| Crystal | Symmetry | Method | Result |
|---|---|---|---|
| intermetallic Ca3Ni2In5 | P4/mbm, tetragonal | DFT (r2SCAN) | mean Bader basin volume (Ca) 14.7 Å³; mean Bader basin volume (Ni) 18.6 Å³; mean Bader basin volume (In) 28.9 Å³ |
| intermetallic HfTiCoCu | F-43m, cubic | DFT (r2SCAN) | mean Bader basin volume (Hf) 14.3 Å³; mean Bader basin volume (Ti) 11.0 Å³; mean Bader basin volume (Co) 18.4 Å³; mean Bader basin volume (Cu) 17.1 Å³ |
| Nb4BTe5 | C2/m, monoclinic | DFT (r2SCAN) | mean Bader basin volume (Nb) 14.8 Å³; mean Bader basin volume (B) 13.4 Å³; mean Bader basin volume (Te) 31.7 Å³ |
| intermetallic VNiRuAl | F-43m, cubic | DFT (r2SCAN) | mean Bader basin volume (V) 9.5 Å³; mean Bader basin volume (Ni) 14.2 Å³; mean Bader basin volume (Ru) 21.6 Å³; mean Bader basin volume (Al) 5.7 Å³ |
| intermetallic LaY2Ga4 | Immm, orthorhombic | DFT (r2SCAN) | mean Bader basin volume (La) 23.7 Å³; mean Bader basin volume (Y) 18.3 Å³; mean Bader basin volume (Ga) 26.9 Å³ |
| Cs2CdBr2F2 | I4/mmm | r2SCAN+rVV10 | mean Bader basin volume (Cs) 33.2 Å³; mean Bader basin volume (Cd) 15.9 Å³; mean Bader basin volume (Br) 39.1 Å³; mean Bader basin volume (F) 15.2 Å³ |
| C12H11BrN2O2 | P-1 | r2SCAN+rVV10 | mean Bader basin volume (C) 9.3 Å³; mean Bader basin volume (H) 6.1 Å³; mean Bader basin volume (O) 15.9 Å³; mean Bader basin volume (N) 17.6 Å³; mean Bader basin volume (Br) 33.7 Å³ |
| intermetallic NiAu2Zn4 | I4/mmm, tetragonal | DFT (r2SCAN) | mean Bader basin volume (Ni) 13.6 Å³; mean Bader basin volume (Au) 19.9 Å³; mean Bader basin volume (Zn) 13.4 Å³ |
| intermetallic BaLaZn10 | Pmmm, orthorhombic | DFT (r2SCAN) | mean Bader basin volume (Ba) 25.6 Å³; mean Bader basin volume (La) 22.9 Å³; mean Bader basin volume (Zn) 17.6 Å³ |
| titanium bromide TiBr3 | P-1, triclinic | r2SCAN+U+rVV10 | mean Bader basin volume (Ti) 10.3 Å³; mean Bader basin volume (Br) 34.7 Å³ |
| intermetallic Hf3Rh4Cu | Pmmm, orthorhombic | DFT (r2SCAN) | mean Bader basin volume (Hf) 12.6 Å³; mean Bader basin volume (Rh) 19.3 Å³; mean Bader basin volume (Cu) 12.6 Å³ |
| intermetallic Hf2ZrRu3 | P4/mmm, tetragonal | DFT (r2SCAN) | mean Bader basin volume (Hf) 12.9 Å³; mean Bader basin volume (Zr) 12.9 Å³; mean Bader basin volume (Ru) 21.1 Å³ |